DFT results

Calculations on a (001) film of CsI (about 8 Å thick, with K for the outermost Cs) with HSE03 yield a conduction band minimum below the vacuum level of 1.77 eV.
Calculations on rocksalt InN (0 0 1) (Fm$\bar{3}$m, #225) (11.6 Å thick layer) with r2SCAN yield an average nearest-neighbor distance of 2.319 angstrom, a z$_{max}$ − z$_{min}$ of the slab's atomic positions of 9.310 angstrom and a separation of the closest pair of atoms of 2.312 angstrom.
Calculations on a neutral O vacancy (site 2 of 4) in K6Si2O7 (P21/c) (30-atom cell) with HSE06 yield a calculated largest gap near E$_F$ of 3.309 eV and a calculated occupied-unoccupied gap of 3.309 eV.
With PBEsol, we obtain for LiCaAlF$_6$ (P312, #149) a calculated band gap of 7.75 eV. Experiment gives LiCaAlF6 (P-31c) an optical gap of 10.7 eV (optical absorption edge).
With PBEsol, we obtain for TiVSi$_4$ (0 1 0) (Amm2, #38) (5.2 Å thick layer) a work function Φ of 4.59 eV.
Calculations on the (001) surface of LiAlO2 (P41212) (4.7 Å film) with revTPSS (remark: doubtful: it includes the strain energy of another functional's geometry) yield a surface energy of 1.67 J/m².
Calculations on AuSn$_2$ (1 1 1) (Fm$\bar{3}$m, #225) (7.7 Å thick layer) with WC (remark: doubtful: it includes the strain energy of another functional's geometry) yield a surface energy of 0.45 J/m².
Calculations on a neutral Ga antisite on the In site (GaIn) (site 1 of 2) in In$_2$Ga$_3$AlAs$_6$ (Cm, #8) (pure-element reservoirs, 36-atom supercell) with PBEsol yield an E$_{form}$ of -0.33 eV.
Calculations on substitutional Cl on the B site (ClB) in AlB2-type ZrB$_2$ (sublattice concentration 1/16) with r2SCAN yield an electronic density of states near the Fermi level (within about 0.4 eV) of 0.199 states/eV per atom.
Calculations on ordered MgSe$_{0.25}$Te$_{0.75}$ (P3m1, #156) with PBE yield a formation energy from the elements of -0.96 eV per atom.
With PBEsol, we obtain for NiAgCu$_2$ (1 1 0) (P4mm, #99) (5.7 Å thick layer) an electronic density of states near the Fermi level (within about 0.2 eV) of 0.787 states/eV per atom.
Calculations on ordered RuGe$_{0.5}$Si$_{0.5}$ (0 0 1) (P2$_1$, #4) (4.8 Å thick layer) with PBE (remark: doubtful: it includes the strain energy of another functional's geometry) yield a surface energy of 1.94 J/m².
With HSE06, we obtain for NbVO$_5$ (Cc, #9) a calculated largest gap near E$_F$ of 3.415 eV and a calculated occupied-unoccupied gap of 3.415 eV.
Calculations on a sheet of WTe2 with PBEsol yield a calculated largest gap near E$_F$ of 1.206 eV and a calculated occupied-unoccupied gap of 1.206 eV.
With r2SCAN+D3(BJ), we obtain for AuAlGa (1 1 0) (F$\bar{4}$3m, #216) (4.3 Å thick layer) a work function Φ of 4.58 eV.
Calculations on ordered Ga$_{0.4}$Al$_{0.6}$P (Cm, #8) with r2SCAN yield a calculated lowest direct band-gap energy E$_{dir}$ of 2.390 eV.